Simulation summary

## ε-Fe2N-type tungsten semicarbide (11-20), slab thickness = 7.8 Å
DFT (r2SCAN) results
mean density of states in a window of roughly ±0.2 eV centred on EF: 0.629 states/eV per atom

## Sn2IrEu [Cmcm]
DFT (PBEsol) results
mean density of states in a window of roughly ±0.2 eV centred on EF: 1.626 states/eV per atom
spin polarization P close to the Fermi level: 77.43 %
max. atomic spin moment ms: 6.719 Bohr magnetons

## Sn2TaSSe5 [Cm]
rVV10 results
mean density of states in a window of roughly ±0.2 eV centred on EF: 0.238 states/eV per atom

## NbMo2TiC4 [C2/m]
DFT (PBEsol) results
mean density of states in a window of roughly ±0.2 eV centred on EF: 0.274 states/eV per atom
Hill-averaged shear modulus GH: 215.4 GPa
VRH Young's modulus: 529.6 GPa
ν_VRH: 0.229
speed of sound (longitudinal, polycrystalline): 8.932 km/s
transverse elastic wave velocity in the polycrystal: 5.293 km/s

## CuPdBa2P2 (11-20) [P-6m2], slab thickness = 8.3 Å
DFT (r2SCAN) results
mean density of states in a window of roughly ±0.2 eV centred on EF: 0.524 states/eV per atom

## Hf2Zr3C5 [C2/m], (100) surface, 4.7 Å film
WC results
mean density of states in a window of roughly ±0.2 eV centred on EF: 0.820 states/eV per atom

## ScHfN [P3m1], (11-20) surface, 8.0 Å film
hybrid DFT (HSE06) results
mean density of states in a window of roughly ±0.2 eV centred on EF: 0.541 states/eV per atom

## ordered Hf0.5Zr0.5Ga (001) [I-4m2], slab thickness = 10.1 Å
optB88-vdW results
mean density of states in a window of roughly ±0.2 eV centred on EF: 0.462 states/eV per atom

## NiRhY3 (010) [P21/m], slab thickness = 3.9 Å
r²SCAN+rVV10 results
mean density of states in a window of roughly ±0.2 eV centred on EF: 0.669 states/eV per atom

## MoTaS3Te [P2/m], sheet, 1-layer-thick film
r²SCAN+SOC results
mean density of states in a window of roughly ±0.2 eV centred on EF: 0.496 states/eV per atom

## Al3TaTi2 (010) [Cmmm], slab thickness = 17.8 Å
MS-B86bl results
mean density of states in a window of roughly ±0.2 eV centred on EF: 0.679 states/eV per atom

## orthorhombic chromium monoboride (100), slab thickness = 4.3 Å
HISS results
mean density of states in a window of roughly ±0.2 eV centred on EF: 0.532 states/eV per atom

## InZnAuBa [R3m]
DFT-LDA results
mean density of states in a window of roughly ±0.2 eV centred on EF: 0.709 states/eV per atom
average Fermi velocity: 4.133 10⁵ m/s

## SnWS4 [Cm], sheet, 2 monolayers
hybrid DFT (HSE06) results
mean density of states in a window of roughly ±0.2 eV centred on EF: 0.187 states/eV per atom

## MgZrZn2 [Fm-3m], (110) surface, 6.9 Å film
hybrid DFT (HSE06) results
mean density of states in a window of roughly ±0.2 eV centred on EF: 0.432 states/eV per atom

## CoRh (110) [P4mm], slab thickness = 7.4 Å
DFT (r2SCAN) results
mean density of states in a window of roughly ±0.2 eV centred on EF: 0.975 states/eV per atom
spin polarization P close to the Fermi level: -49.84 %
max. atomic spin moment ms: 2.193 Bohr magnetons

## Au3CuIn, (100) film, about 8 Å thick (on the ordered crystal's own axes), with Sn for the outermost In
DFT-LDA results
mean density of states in a window of roughly ±0.2 eV centred on EF: 0.391 states/eV per atom

## ordered TiIn0.5Al0.5 (110) [P4/mmm], slab thickness = 8.1 Å
DFT (r2SCAN) results
mean density of states in a window of roughly ±0.2 eV centred on EF: 0.965 states/eV per atom

## Hg3Y (0001) [P63/mmc], slab thickness = 9.7 Å
hybrid DFT (HSE06) results
remark: doubtful
mean density of states in a window of roughly ±0.2 eV centred on EF: 0.676 states/eV per atom

## CaBaSb (101) [P4/nmm], slab thickness = 12.9 Å
hybrid DFT (HSE06) results
mean density of states in a window of roughly ±0.2 eV centred on EF: 0.721 states/eV per atom

## CoAuSn4 [P4/mmm], (101) surface, 3.7 Å film
hybrid DFT (HSE06) results
remark: doubtful
mean density of states in a window of roughly ±0.2 eV centred on EF: 0.513 states/eV per atom

## PdAgSn4 [P4/mmm], (101) surface, 3.8 Å film
rev-vdW-DF2 results
remark: doubtful
mean density of states in a window of roughly ±0.2 eV centred on EF: 0.564 states/eV per atom

## BiSc2O (001) [P4/nmm], slab thickness = 8.3 Å
HSEsol results
mean density of states in a window of roughly ±0.2 eV centred on EF: 0.511 states/eV per atom

## Ta3Hf2Si4 (100) [P21/c], slab thickness = 12.8 Å
hybrid DFT (HSE06) results
remark: doubtful: the average over energy may be far from the value at the Fermi level itself, and can even change the other way
mean density of states in a window of roughly ±0.2 eV centred on EF: 0.311 states/eV per atom

## GaCo2Ge [Fm-3m]
DFT (PBEsol) results
mean density of states in a window of roughly ±0.2 eV centred on EF: 0.409 states/eV per atom
average Fermi velocity: 4.619 10⁵ m/s
spin polarization P close to the Fermi level: 28.59 %
Hill-averaged shear modulus GH: 59.16 GPa
VRH Young's modulus: 160.9 GPa
C11: 269.9 GPa

## RuSc2GeSi (010) [C2/m], slab thickness = 6.1 Å
HISS results
mean density of states in a window of roughly ±0.2 eV centred on EF: 0.443 states/eV per atom

## Y4PtIn3 [P4/mmm], (110) surface, 12.5 Å film
DFT (PBEsol) results
mean density of states in a window of roughly ±0.2 eV centred on EF: 0.773 states/eV per atom

## Ag4Zn [C2/m], (110) surface, 10.2 Å film
DFT (PBEsol) results
mean density of states in a window of roughly ±0.2 eV centred on EF: 0.324 states/eV per atom

## Cu8Si (100) [I4/mmm], slab thickness = 11.3 Å
hybrid DFT (HSE06) results
mean density of states in a window of roughly ±0.2 eV centred on EF: 0.251 states/eV per atom

## Th2Ge (101) [I4/mcm], slab thickness = 6.9 Å
hybrid DFT (HSE06) results
mean density of states in a window of roughly ±0.2 eV centred on EF: 0.806 states/eV per atom

## MgSc2Ir [P4/mmm], (110) surface, 4.4 Å film
hybrid DFT (HSE06) results
mean density of states in a window of roughly ±0.2 eV centred on EF: 0.795 states/eV per atom

## Ca3Ag2 [P4/mbm]
hybrid DFT (HSE06) results
mean density of states in a window of roughly ±0.2 eV centred on EF: 0.660 states/eV per atom